Simulation summary

## Zr3Fe3CuGe2 in P-62m
DFT (r2SCAN) results
nearest neighbours (Fe–Cu): 2.47 Å
nearest neighbours (Fe–Ge): 2.60 Å
nearest neighbours (Zr–Cu): 2.67 Å